We ran PET-OMat-S (machine-learned potential) on KLaTi2O6 (potassium lanthanum titanium oxide) [I-42m] ((001) plane strained biaxially by +1.5%) and found that its E(ε) − E(0) is 4.920 meV atom⁻¹ and its avg. in-plane stress (+ = tension) is 4.229 GPa.
We ran PET-MAD-S 1.6 (machine-learned potential) on ZrSiC2 [P3m1] (+2% uniaxial strain along [1-100]) and found that its E(ε) − E(0) is 4.297 meV atom⁻¹ and its σ (uniaxial, tension positive) is 5.053 GPa.
When TiSiO4 [C2] ((001) plane strained biaxially by +1%) is calculated with GGA-PBEsol, the E(ε) − E(0) is 1.828 meV atom⁻¹ and the avg. in-plane stress (+ = tension) is 1.587 GPa.
When Li3Co2VO6 [C2/m] is calculated with GGA-PBEsol, the enthalpy of formation is -1.8 eV per atom.
We ran r2SCAN meta-GGA on ordered GeS0.5Te0.5 [Cm] and found that its lattice parameter along the a axis is 7.705 Å, its lattice parameter b is 4.002 Å, its lattice constant c is 13.31 Å, its crystal density is 5.108 g/cm³, its avg. NN distance r_NN is 2.585 Å and its conventional-cell β is 105.0 deg.
We ran GGA-PBEsol on L11 NiCu and found that its crystal density is 9.418 g/cm³, its avg. NN distance r_NN is 2.474 Å, its lattice parameter along the a axis is 2.474 Å, its lattice constant c is 12.20 Å and its Ni-site bond length averaged over the 12 nearest neighbours is 2.479 Å.
We ran PET-OMat-S (machine-learned potential) on ordered GeS1.25Se0.5Te0.25 [Cm] and found that its enthalpy of formation is -0.1 eV per atom.
We ran PBE0@PBE on Na2TaNbO6 [R3] (+1.5% biaxial strain in the (0001) plane) and found that its calculated E_g^dir is 6.872 eV.